{"formula": "spinel Mg2VO4", "xc": "MACE-MPA-0 (machine-learned potential)", "longitudinal speed of sound in a polycrystal [km/s]": 8.429, "transverse speed of sound in a polycrystal [km/s]": 4.551, "elastic Debye temperature [K]": 683.7}